Computed values

In4CrCl6 (P4/mnc) by r2SCAN+U+rVV10 => T$_{CW}$ -4.0 K
Nb5Te4 (I4/m) by r²SCAN => L* value 75, color coordinate a* 0.00, b* value 5, C* (CIELAB color) 5
orthorhombic ScPd$_2$Sn$_2$ (Pmmn, #59) by r²SCAN => L* value 77, color coordinate a* 0.00, b* value 2, C* (CIELAB color) 2
Pb2Mn2CrO9 (P-1) by r2SCAN+U => minimum chromium–oxygen bond distance d$_{min}$ 1.62 Å, minimum manganese–oxygen bond distance d$_{min}$ 1.84 Å, minimum lead–oxygen bond distance d$_{min}$ 2.32 Å
orthorhombic Pd$_3$PtIn$_2$ (Cmmm, #65) by r²SCAN => product of resistivity and electron mean free path along the least favourable axis 19.4 ×10⁻¹⁶ Ω m²
double perovskite Ba$_2$ErRuO$_6$ by r²SCAN => avg. spin mag. moment per Ru (own + induced) 2.89 Bohr magnetons
monoclinic La$_2$Au$_2$Al (C2/m, #12) by r²SCAN => computed electronic band gap E$_g$ with SOC included 0.00 eV
triclinic C$_{18}$H$_{18}$ClFeN (P-1, #2) by r2SCAN+rVV10 => N 2p orbital occupancy per atom 3.1, centre of gravity of the occupied N 2p states with respect to the top of the valence band -4.90 eV, H 1s orbital occupancy per atom 0.7, centre of gravity of the occupied H 1s states with respect to the top of the valence band -6.62 eV, Fe 3d orbital occupancy per atom 6.7, centre of gravity of the occupied Fe 3d states with respect to the top of the valence band -0.59 eV
monoclinic Ba$_2$Au$_2$Sb (C2/m, #12) by HSE06 => computed electronic band gap E$_g$ with SOC included 0.00 eV
triclinic Cu$_3$Au$_3$Zn$_8$ (P-1, #2) by r²SCAN => Cu 3d PDOS at E$_F$ (states/eV/Cu atom) 0.082, Au 5d PDOS at E$_F$ (states/eV/Au atom) 0.058, Zn 3d PDOS at E$_F$ (states/eV/Zn atom) 0.005
trigonal CaLaPt$_2$Ga$_2$ (P-3m1, #164) by r²SCAN => hyperbolic bandwidth 0.00 eV, avg. Im ε$_{inter}$ for λ from 800 to 2500 nm 32
CsC8 (P6/mmm) by r²SCAN => elastic constant C$_{11}$ 587 GPa, elastic constant C$_{12}$ 83.3 GPa, elastic constant C$_{13}$ 5.1 GPa, elastic constant C$_{33}$ 52.9 GPa, elastic constant C$_{44}$ 3.7 GPa
Ba2CrN3 (Cmcm) by r²SCAN => magnitude of the Cr quadrupole coupling constant 11.3 MHz, highest zero-field quadrupole resonance frequency of the Cr nuclei 5.70 MHz
hexagonal PrCo(CN)$_6$ (P6$_3$/mmc, #194) by r²SCAN => Pr 5d orbital occupancy per atom 1.2, centre of gravity of the occupied Pr 5d states with respect to the top of the valence band -3.29 eV, Co 3d orbital occupancy per atom 7.6, centre of gravity of the occupied Co 3d states with respect to the top of the valence band -1.61 eV, C 2p orbital occupancy per atom 2.4, centre of gravity of the occupied C 2p states with respect to the top of the valence band -2.69 eV
Pt9ZnSn2 (P4/mmm) by r²SCAN => ε$_1$ at 633 nm 5.7, ε$_2$ at 633 nm 43
hexagonal Sr$_6$Sn$_2$Ge (P-62m, #189) by r²SCAN => Ge 4p orbital occupancy per atom 4.4, occupied Ge 4p band centre relative to E$_F$ -1.66 eV
cubic MnPd$_6$Pt (Fm-3m, #225) by r²SCAN => interband ε$_2$ at 0.5 eV 100, interband ε$_2$ at 0.75 eV 56, interband ε$_2$ at 1 eV 38, interband ε$_2$ at 1.25 eV 28, interband ε$_2$ at 1.5 eV 21, interband ε$_2$ at 2 eV 14
Li4Ba2SrP4 (Immm) by r²SCAN => m$_h$* along b 0.30 m₀, m$_h$* (∥ a) 0.40 m₀, m*$_h$,∥c 4.2 m₀
FrK2Ag3As2 (R-3m) by r2SCAN+rVV10 => electron effective mass m* 0.26 m₀
laitakarite (Bi4Se3) (R-3m) by r2SCAN+rVV10 => ε$_1$ at 633 nm 15, ε$_2$ at 633 nm 19
tetragonal CsRb$_2$TaPo$_4$ (I-42m, #121) by r2SCAN+rVV10 => average volume of cesium atoms by Bader partitioning 41.0 Å^3, average volume of rubidium atoms by Bader partitioning 31.8 Å^3, average volume of tantalum atoms by Bader partitioning 21.0 Å^3, average volume of polonium atoms by Bader partitioning 59.7 Å^3
orthorhombic LaBiRu$_2$O$_7$ (Imma, #74) by r²SCAN => elastic constant C$_{44}$ 89.0 GPa, elastic constant C$_{55}$ 82.9 GPa, elastic constant C$_{66}$ 72.2 GPa
monoclinic Ta$_4$Nb$_2$C$_5$ (C2/m, #12) by r²SCAN => elastic constant C$_{11}$ 492 GPa, elastic constant C$_{12}$ 150 GPa, elastic constant C$_{13}$ 162 GPa, elastic constant C$_{22}$ 500 GPa, elastic constant C$_{23}$ 174 GPa, elastic constant C$_{33}$ 486 GPa
γ-dysprosium(III) hydride by r²SCAN => C$_{abs}$/V of a small sphere in water (400–700 nm) 3.8 μm²/μm³, C$_{abs}$/V of a small sphere in water (700–1350 nm) 0.01 μm²/μm³